First-principles data

compound & symmetry & case & theory & density of states within about 0.4 eV of the Fermi energy [states/eV per atom] \\
\hline
Ta5NbC6 & P-6 & at 3 GPa & LDA & 0.518 \\